DFT results

Compound, System, Method, Remark, Quadrupole coupling C_Q of ¹⁷O [MHz]
"amorphous multicomponent oxide with In, Ga and Zn cations in a mole ratio of 2:1:1", "O atom (bonded to 4 In; 2.70 Å from the defect) at an O vacancy holding two H (charge +2; as one H on metal and a hydroxyl; the missing O was bonded to 1 In, 2 Ga and 1 Zn; nearest metals Ga at 1.7 Å, Zn at 2.0 Å, In at 2.2 Å, Ga at 2.9 Å and In at 3.8 Å)", LAK on r2SCAN geometries, such values missed their lab check; a learned potential made the glass, -1.33